Simulation summary

Crystal & Case & Method & Remark & Result \\
\hline
SiMe3(NMe2) adsorbed on β-Si3N4(0001) with 6.0 F and 6.0 NH per nm² & molecular adsorbate, areal density 0.67 nm⁻² & RPA+rSE@PBEsol//r2SCAN+rVV10 & not checked against measurements & adsorption energy (negative if bound) -0.47 eV \\
BH3 adsorbed on Si(100)-(2×1), with one OH and one H on each dimer, and every OH on the same side of the row & coverage 0.85 per nm², intact & r2SCAN+rVV10 & not checked against measurements; counts from the monomer, though the vapour can be largely dimers & adsorption energy (negative if bound) -1.17 eV \\
CH3CHCH2 adsorbate on Ir(211) & - & rev-vdW-DF2 & this method missed its lab check & adsorption energy (negative if bound) -2.00 eV; formation energy (against CH4(g) and H2(g)) 0.83 eV \\
SF6 adsorbed on bare α-Al2O3(0001) & coverage 0.73 per nm², intact & r2SCAN+rVV10 & not checked against measurements & adsorption energy (negative if bound) -0.47 eV \\